AlN, pair made of Ca at the Al position and Mg at the Al position, charge -1, spin 1/2, about Cs symmetry, nucleus: Al with 4 N at 1.87 to 1.90 Å, 4.5 Å from the atom with the most spin, mean of 2 alike | r2SCAN on HSE06 geometries (remark: rough, as it's sensitive to the k-mesh; the isotropic part lacks core polarization) | ²⁷Al Fermi contact coupling A_iso 3.29 MHz | ²⁷Al anisotropic hyperfine constant b (A∥ = a + 2b) 1.54 MHz